crystal & space group & case & theory & calculated E$_{g}$ (direct) [eV] & measured \\
\hline
HgZnSSe (110) surface & P222$_{1}$ & film thickness 8.1 Å & GLLB-SC & 2.374 & - \\
orthorhombic-I hafnium(IV) oxide (010) surface & Pbca & film thickness 10.0 Å & hybrid DFT (HSE06) & 5.450 & bulk HfO2 (phase not stated): smallest direct gap 5.9 eV \\